DFT results

Q: What does DFT-HSE06 give for a Ga vacancy near the interface of Al2O3 on GaN(0001) (0.8 Å into the GaN from interface 1, the Ga face, (0001), of GaN against Al2O3, at a site bonded to 3 N + 1 O) (remark: one site in one model; the defect moves or rebonds away from this site; includes a wider rearrangement of the stack; not converged with the cell's size; a broken-symmetry spin state; this method missed its lab check)?
A: The effective Hubbard correlation energy U of the defect at charge +1 is -0.03 eV and the effective Hubbard correlation energy U of the defect at charge 0 is -0.79 eV.

Q: What does r²SCAN with HSE06 band edges give for interstitial Co in monoclinic HfO2 [P21/c] (remark: a lower state may be missing)?
A: The zero-phonon line for hole capture in charge state +1 is 3.00 eV, the relaxation energy E_rel (hole capture, initial charge +1) is 1.15 eV, the mean phonon energy ħω for hole capture at q = +1 is 62 meV, the lower bound on the Huang–Rhys factor S for hole capture in charge state +1 is 18.6, the classical activation energy for non-radiative capture of a hole by the defect with charge +1 is 0.74 eV and the emission linewidth at 300 K for hole capture by the +1 charge state is 0.69 eV.

Q: What does DFT-PBEsol give for the band of the torsion of SiH bonded to Ge (mixed with the bend of H bonded to two Si; one mode per cell) at the reacting site after the step SiH2Cl* → SiH* + HCl(g) (at two bonded surface atoms (Ge-SiH2Cl and Ge-H)) on otherwise H-covered Si(110) (1.3 nm² cell) (remark: not checked against measurements; the product may have lower forms; rough, from few k-points)?
A: The in-plane IR intensity per cell (x + y) is 22 km/mol.

Q: What does r²SCAN+rVV10 give for atomic Cl adsorbed on fluorinated α-Al2O3(0001), with 5.1 terminal F and 5.1 bridging F per nm² (coverage 0.73 per nm²)?
A: The shortest bond from adsorbate Cl to surface Al is 2.42 Å.

Q: What does scalar-relativistic PBE0 give for a single gas-phase pair of neutral N and S atoms (lowest state found, classical two-body scattering using the repulsive portion of V(R), COM collision energy) (remark: not checked against measurements)?
A: The diffusion cross section at 100 eV is 2.00 Å², the diffusion cross section at 300 eV is 1.09 Å², the diffusion cross section at 1000 eV is 0.446 Å² and the diffusion cross section at 3000 eV is 0.174 Å².

Q: What does HSE06 + Boltzmann transport with a constant mean free path give for Pd3Be [Cmcm] (r2SCAN structure, axes a < c < b) (remark: the same calculation in r2SCAN missed its lab check)?
A: The ordinary Hall coefficient R_0 at 295 K in a weak field parallel to a (negative for electron-like carriers) is -1.95 ×10⁻¹⁰ m³/C, the low-field Hall coefficient R_0 for H ∥ b at T = 295 K is -1.80 ×10⁻¹⁰ m³/C, the low-field ordinary Hall coeff. (295 K, B ∥ c, n-type negative) is -1.34 ×10⁻¹⁰ m³/C and the ordinary ⟨R_H⟩ (295 K, B → 0, orientation average) is -1.70 ×10⁻¹⁰ m³/C.

Q: What does harmonic transition-state theory on rev-vdW-DF2 give for SiCl3I* dissociation into SiCl3* + I* on ScSi(010) (Sc/Si termination, c < a < b setting) (remark: this method missed its lab check on barriers; the program warned about an electronic state; it probably has a faster way to split; no saddle, as the path falls straight to the products; a reactant or product has no intact minimum)?
A: The log10 of the reverse reaction rate per site in s⁻¹ at unit coverages and 300 °C is 2.7.

Q: What does HSE06 on r²SCAN geometries give for an In atom (bonded to 5 O; 3.68 Å from the defect) at interstitial H (charge -1; as H on metal; nearest metals Ga at 1.6 Å, Zn at 2.0 Å, Zn at 2.4 Å, Ga at 3.1 Å and Zn at 3.1 Å) in a-InGaZnO4 (cooling rate 3 K/ps) (remark: such values missed their lab check, which had only other elements; a learned potential made the glass; usually not the lowest form at this charge)?
A: The C_Q(¹¹⁵In) is -292 MHz.

Q: What does ωB97M-V//ωB97X-D3(BJ) give for gaseous BOF (name: fluorooxoboron)?
A: The E(cation, optimized) − E(cation, neutral geometry) is -0.44 eV.

Task: estimate the RPBE result for Ni at the coincidence interface of Ru(0001) with β-Si3N4(0001) (one solute atom per 1.58 nm², matched at 25:3 surface cells, rotated by 30°, Si3N4 strained by 2.6% and 2.6%) (remark: not checked against measurements; an idealized interface, with no sites tried inside the Si3N4).
Answer: E_seg at the most favorable segregation site, relative to a substitutional site in bulk Ru (negative if bound) -0.80 eV

Task: estimate the transition-state theory on optB88-vdW//r²SCAN+rVV10 result for the reaction [C2H3O2]* + MoO2Br2 → Br* + [C2H3O2]MoO2Br at a full inhibitor layer of acetic acid (bound by AcOH + OH* → C2H3O2* + H2O; 3.4 per nm²), less one molecule per cell, on amorphous SiO2 film surface with an areal OH density of 4.1/nm² (supercell area 1.45 nm², p_gas = 10 Pa) (remark: not checked against measurements; one patch of a glass that a learned potential made; the slab has a lower form; with estimated vibrations).
Answer: common logarithm of the forward reaction rate coefficient (per second, from the adsorbed state) at 400 °C -0.4

Task: estimate the r²SCAN+rVV10 result for the reaction HfCp2Cl2 → Hf(C5H5)2Cl* + Cl* (HfCp2Cl2 = dichlorobis(cyclopentadienyl)hafnium) at a full inhibitor layer of (dimethylamino)trimethylsilane (bound by SiMe3(NMe2) → SiC5H14N* + ½ H2; 1.9 per nm²), less one molecule per cell, on bare Ru(0001) (1.57 nm² cell) (remark: not checked against measurements).
Answer: reaction energy with the products still adsorbed, referenced to the separated reactants -1.92 eV